DFT results

M-phase (P21/c) HfO<sub>2</sub> (-101) film with 8 layers of metal ions and vacuum on both sides, 1-by-2 cell, both faces clean | r²SCAN+rVV10 (remark: not checked against measurements) | surface stress along the 5.18 Å cell edge (tensile positive) -2.32 N/m | surface stress τ transverse to the 5.18 Å unit-cell edge (τ > 0 tensile) 5.34 N/m | shear surface stress along the 5.18 Å cell edge (absolute value) 0.00 N/m